Calculated properties

Within r2SCAN, an O atom (bonded to 2 In and 1 Ga; 3.49 Å from the defect) at an O vacancy holding two H (charge +2; as one H on metal and a hydroxyl; the missing O was bonded to 2 In and 1 Zn; nearest metals In at 1.8 Å, Zn at 2.5 Å, Zn at 2.7 Å, In at 2.8 Å and Zn at 3.2 Å) in amorphous indium gallium zinc oxide with an atomic ratio of In:Ga:Zn = 2:1:2 (remark: such values missed their lab check; a learned potential made the glass; the structure isn't a minimum in HSE06; includes a lasting rearrangement of the glass) is found to have a quadrupole coupling C_Q of ¹⁷O of 5.36 MHz and a field-gradient asymmetry η of 0.41. Within LAK on r2SCAN geometries, an O atom (bonded to 3 Ga at 1.87 to 1.92 Å) in amorphous indium gallium zinc oxide with an atomic ratio of In:Ga:Zn = 1:4:1 (quenched structure 7, no defects) (remark: such values missed their lab check; a learned potential made the glass) is found to have a quadrupole coupling C_Q of ¹⁷O of 5.40 MHz. Within ωB97M-V/SMD//B3LYP-D4, the aqueous cleavage of the Si-N bond of Si(SiH3)3-NHSiH3 (a cluster model of silicon-rich nitride) by HF with H3O⁺ (with 3 extra water molecules treated explicitly, 1 mol L⁻¹ preassembled etchant, via an associative pathway) (remark: this method missed its lab check; no saddle was found, so a constrained structure stands in for it) is found to have an electronic energy of the second transition state relative to the separated reactants (Si-N breaks) of -57.3 kJ/mol. Within HSE06, Mo on Al's site in wurtzite AlN (P63mc) (charge +2, spin 1/2, about Cs symmetry, nucleus: Al with 4 N at 1.85 to 1.95 Å, 3.17 Å from the atom with the most spin, mean of 2 alike) (remark: the isotropic part lacks core polarization) is found to have a principal ²⁷Al hyperfine value (smallest in size) of 14.3 MHz, a principal ²⁷Al hyperfine value (middle in size) of 14.8 MHz and a principal ²⁷Al hyperfine value (largest in size) of 19.3 MHz. Substitutional Li on the Ga site in beta-gallium sesquioxide (C2/m) (q = 0, S = 1, 4-coordinate Ga site, mean Ga–O distance 1.84 Å, near-C1 symmetry) was studied in DD-PBE0 on HSE06 geometries, where its net spin on all the Ga atoms equals -0.04 electrons, its net spin on all the Li atoms equals -0.01 electrons and its net spin on all the O atoms equals 2.04 electrons. Ga on Zr's site next to interstitial F in monoclinic ZrO2 (P21/c) (charge -1, spin 1/2, about C1 symmetry, nucleus: Zr with 7 O at 2.09 to 2.29 Å and 1 F at 2.15 Å, 2.22 Å from the atom with the most spin) was studied in PBEsol on HSE06 geometries (remark: this charge is never the stable one), where its quadrupole coupling eQVzz/h of ⁹¹Zr equals -26.9 MHz and its net spin on the atom (in its Voronoi cell) equals -0.010 electrons. Within RPBE, interphase-boundary diffusion of Ag along coincidence-matched Ir(111)/O-terminated α-quartz SiO2(0001) (13:4 coincidence cell, rotation angle 13.9°, SiO2 strained by -0.4% and -0.4%) (remark: the same calculation in r2SCAN missed its lab check; an idealized interface) is found to have an activation energy including any defect formation (along [-101]) of 2.19 eV, an activation energy including any defect formation (along [1-21]) of 2.19 eV, an activation energy in the easiest direction minus the bulk's of -1.59 eV and an activation energy in the easiest direction minus the bulk's, plus the segregation energy of -3.32 eV. A surface Si atom (bonded to 4 O, and to N of the adsorbate; 1.4 Å below the adsorbate-free surface's top heavy atom) beside intact adsorbed ZrCp(NMe2)3 on dried amorphous SiO2 surface with strained, exposed Si and a free OH density of 1.4 nm⁻² (adsorbate coverage of 0.69 per nm²) was studied in r2SCAN on r2SCAN+rVV10 geometries (remark: one small patch, and a learned potential made the glass; the surface is metastable, as it has a lower form; partly dissociated, with a bond stretched by over 18%; at best metastable, as a reacted form is lower), where its Bader charge of Si (ground state) equals 3.20 e and its Bader charge of Si (with the core hole, counting its charge) equals 3.23 e. Within HISS, a regular Si-Si bond near the SiO2/Si0.75Ge0.25(001) interface with Si0.75Ge0.25 strained to Si (depth in Si0.75Ge0.25 = 1.5 Å, relative to interface 1) (remark: one site in one model; shallow levels aren't counted) is found to have a stable charge across the gap of Si0.75Ge0.25 of 0.00 e. a-Ru35Zr65 (melt-quenched, static structure) was studied in r2SCAN + Kubo-Greenwood on PBEsol geometries (remark: this method missed its lab check on glasses; not fully relaxed; a learned potential made the glass), where its residual resistivity equals 152 μΩ cm. Vacancy-mediated Ga diffusion in titanium(IV) carbide (TiC) (Fm-3m) (substituting for C, as a complex with a vacant C site) was studied in r2SCAN, where its magnetic moment of Ga (in the lowest state) equals 0 μB, its relaxation volume (in the lowest state) equals 12.5 Å³, its shortest Ga-Ti distance (in the lowest state) equals 2.38 Å and its shortest Ga-C distance (in the lowest state) equals 3.06 Å. A Cl atom (in ClHSi; bonded to Si; accepting an H bond from O) of the adsorbed product of the step O-H* + O-SiHCl2* → (O)2SiHCl* + HCl (earlier: SiHCl3 binds at O-H and loses Cl as HCl) on hydroxylated α-Al2O3(0001), with 15.3 bridging OH per nm² (coverage 0.73 per nm²) was studied in PBEsol ΔSCF on r2SCAN+rVV10 geometries (remark: not checked against measurements; the product may have lower forms), where its core-level Cl 2p3/2 binding-energy shift (relative to Cl bonded to Si in gaseous SiHCl3) equals -3.50 eV. Within HSE06 on r2SCAN geometries, an O atom (bonded to 3 In and 1 Zn; 3.81 Å from the defect) at an O vacancy holding two H (charge 0; as two H on metals; the missing O was bonded to 4 In; nearest metals In at 2.1 Å, In at 2.3 Å, In at 2.4 Å, In at 2.8 Å and Zn at 3.7 Å) in amorphous In-Zn oxide (In:Zn = 2:1) (remark: such values missed their lab check; a learned potential made the glass) is found to have a quadrupole coupling C_Q of ¹⁷O of 2.07 MHz. Cd at a substitutional site in cubic diamond (carbon) (charge 0, spin 1, about C3v symmetry, nucleus: C with 4 C at 1.50 to 1.57 Å, 1.5 Å from the atom with the most spin, mean of 6 alike) was studied in HSE06, where its isotropic ¹³C hyperfine coupling a equals -7.66 MHz, its axial ¹³C hyperfine coupling b (A∥ = a + 2b) equals 0.92 MHz, its net spin on the atom (in its Voronoi cell) equals 0.008 electrons, its net s spin on the atom (in its PAW sphere) equals -0.002 electrons and its net p spin on the atom (in its PAW sphere) equals -0.004 electrons. O_i point defect near the interface of a-HfO2 on a-Al2O3 (0.3 Å into the amorphous Al2O3 from interface 2, bonded to 2 Al + 1 Hf at charge 0, bonded to 2 Al + 1 Hf at charge -2, Fermi level at the VBM of amorphous HfO2, against O2 molecules) was studied in HSE06 (remark: one site in one model; includes a wider rearrangement of the stack; the defect moves or rebonds away from this site; not converged with the cell's size; not checked against measurements), where its formation energy (charge -2) equals 4.29 eV. Within HISS, interstitial H near the Ge(110)/GeO2 interface (4.8 Å from interface 2 in a-GeO2, bonded to 1 O for q = +1 and to 1 O for q = -1) (remark: one site in one model; the H stays a proton, with its electrons on the stack's own atoms; its depth differs with its charge; the same calculation in HSE06 missed its lab check) is found to have an effective correlation energy U (charge 0) of -0.91 eV. Pca2₁ HfO2 with 6.25% Sc on cation sites and 3.12% H on anion sites (unstressed, a single quasi-random Hf30Sc2O62H2 supercell, uniform P reversal in which polar and spacer layers trade places) was studied in PBEsol (remark: not checked against measurements), where its energy of the reversed state relative to the start, with the dopants left in place equals 18.3 meV per formula unit and its spontaneous polarization (half the charge switched along c) equals 52.7 μC/cm². Within r2SCAN-D4/SMD//B3LYP-D4 with 12 explicit outer waters, the aqueous equilibrium [Hf(C2H5NO2)(OH)2(H2O)3]²⁺ ⇌ [Hf(C2H4NO2)(OH)2(H2O)3]⁺ + H⁺ (ligand, in any protonation state: glycinate) (remark: the same calculation in ωB97M-V/SMD missed its lab check; the method's mean absolute error on like measurements is 2.6 log units) is found to have a pKa at 25 °C of 3.3. Within ωB97M-V//ωB97X-D3(BJ) (ωB97X-V for some structures), the reactant-side complex (gas-phase silylation, ReCl5 + SiH2Cl2 → Re(SiHCl2)Cl4 + HCl) (triplet multiplicity) (remark: not checked against measurements; strong spin-orbit coupling is left out) is found to have an enthalpy at 298 K relative to the separated reactants of -13.3 kJ/mol. Within RPBE on rescaled r2SCAN geometries, N at an interstitial site in gold (Au) (Fm-3m) (energetically preferred site, N with 4 neighboring Au, referenced to N2 gas) (remark: the same calculation in r2SCAN missed its lab check on heats of solution) is found to have a solution energy (without zero-point energy) of 4.06 eV and a solution energy (with zero-point energy from r2SCAN) of 4.08 eV. the reaction Ru(Me-amd)2(CO)2* → Ru(CH3NC(CH3)NCH2)(Me-amd)(CO)2* + H* on Ru(0001) precovered with 5.0 CH3 per nm² (1.59 nm² cell, Me-amd: N,N'-dimethylacetamidinate) was studied in optB88-vdW//rev-vdW-DF2 (remark: the same calculation in rev-vdW-DF2 missed its lab check on clean surfaces' barriers; any barrier to entering the layer is left out), where its energy of the transition state relative to the gas-phase reactant equals -1.76 eV. Within r2SCAN, a pair made of substitutional Cd on the Ga site and substitutional Ge on the Ga site in wurtzite gallium mononitride (charge 0, atom: Ge with 4 N at 1.83 to 1.90 Å, part of the defect) is found to have a Bader charge of Ge (ground state) of 2.03 e. A B atom (bonded to 3 F, and to As of the surface) of intact adsorbed BF3 on clean GaAs(110) slab (adsorbate coverage of 0.74 per nm²) was studied in r2SCAN ΔSCF on r2SCAN+rVV10 geometries (remark: not checked against measurements), where its core-level B 1s binding-energy shift (relative to B bonded to 3 F in gaseous BF3) equals -4.73 eV, its initial-state part of the B 1s shift (relative to B bonded to 3 F in gaseous BF3) equals -0.70 eV and its final-state (screening) part of the B 1s shift (relative to B bonded to 3 F in gaseous BF3) equals -4.03 eV. Within B3LYP-D4/C-PCM with no outer waters, aqueous [VO2(C2H5NO2)2(H2O)]⁺ (trigonal bipyramidal, singlet, ligand bound by 2 carboxyl O, protonated at amine N ×2; ligand, in any protonation state: glycinate) is found to have a highest harmonic wavenumber of 3783 cm-1. Substitutional Au on the Al site in Ni2Al3 (P-3m1) (most stable of the symmetry-inequivalent sites) was studied in RPBE on r2SCAN geometries (remark: not checked against measurements), where its solution energy (against bulk Au and bulk Al) equals 0.98 eV. Interstitial C in PtAl2 (Fm-3m) (most stable site, C taken from diamond) was studied in PBEsol on rescaled r2SCAN geometries (remark: not checked against measurements; the lowest interstitial has a host atom off its site, which may take a high barrier to reach; in the undisturbed crystal it would dissolve less, bind to vacancies more strongly and perhaps move faster), where its solution energy (without zero-point energy) equals 2.17 eV. Within HSE06 on r2SCAN geometries, an In atom (bonded to 5 O; 3.48 Å from the defect) at an O vacancy with one H 4.0 Å away (charge -1; as H on metal; the missing O was bonded to 4 In; the metals nearest to the vacant site are In at 1.7 Å, In at 1.9 Å, In at 2.0 Å, Zn at 3.7 Å and Ga at 3.8 Å) in amorphous indium gallium zinc oxide with an atomic ratio of In:Ga:Zn = 4:1:1 (remark: such values missed their lab check, which had only other elements; a learned potential made the glass; metals trap two of the electrons, and in HSE06 such forms are almost never as stable as charge +1) is found to have a quadrupole coupling C_Q of ¹¹⁵In of 298 MHz. the aqueous equilibrium [Co(C6H5N3)(H2O)5]³⁺ ⇌ [Co(C6H5N3)(OH)(H2O)4]²⁺ + H⁺ (ligand, in any protonation state: benzotriazole) was studied in ωB97M-V/SMD//B3LYP-D4 with no outer waters and a literature proton hydration energy (remark: this method missed its lab check; the method's mean absolute error on like measurements is 4.1 log units), where its pKa at 25 °C equals -4.8 and its standard Gibbs energy of reaction at 25 °C equals -27.6 kJ/mol. Within ωB97X-D3(BJ), the gas-phase reaction Ru(C2H5)Cp(CO)2 + Si(CH3)(OSiH3)3 → Ru(CH3)Cp(CO)2 + Si(OSiH3)3(CH2CH3) (second reactant: a molecular model of a methyl; surface modeled: a low-k organosilicate) is found to have a Ru-C distance (reacting bond in the first reactant) of 2.13 Å, a Ru-C Mayer bond order (reacting bond in the first reactant) of 0.91, a Hirshfeld charge on the Ru in the first reactant of 0.33 e, a Si-C distance (reacting bond in the second reactant) of 1.84 Å, a Si-C Mayer bond order (reacting bond in the second reactant) of 1.22 and a Hirshfeld charge on the Si at the reaction site in the second reactant of 0.57 e. Within LAK on r2SCAN geometries, a Zn atom (with a share of the trapped electrons; neighbours O at 1.85, 1.85 and 1.99 Å; nearest metal Ga at 2.83 Å; 2.65 Å from the defect) at an O vacancy (charge 0; the missing O was bonded to 4 Zn; nearest metals Zn at 1.6 Å, Zn at 1.8 Å, Zn at 1.9 Å, Zn at 2.6 Å and Ga at 3.5 Å) in amorphous indium gallium zinc oxide with an atomic ratio of In:Ga:Zn = 1:3:6 (remark: such values missed their lab check; a learned potential made the glass) is found to have a quadrupole coupling C_Q of ⁶⁷Zn of 49.7 MHz and a field-gradient asymmetry η of 0.81. Brittle cleavage along a (100) sheet of Cd solutes occupying Mo lattice sites in molybdenum (Mo) (Im-3m) (2.52 Cd atoms/nm² (1 per 4 primitive surface cells), charge-neutral supercell, cleaved between atomic layers 1.58 Å apart, Cd on the relaxed cleavage surface) was studied in r2SCAN (remark: r2SCAN probably overstates the clean faces' magnetism), where its Bader charge of Cd equals -0.16 e, its shortest Cd-Mo distance equals 2.94 Å and its height of Cd above the outermost host atom equals 0.55 Å. Within PBEsol ΔSCF on r2SCAN+rVV10 geometries, a C atom (bonded to 3 H and C; one of 2 alike) of intact adsorbed iPrOH on bare Pt(111) (coverage 0.94 per nm²) is found to have a core-level C 1s binding energy (from the Fermi level, calibrated to one measured line) of 284.02 eV.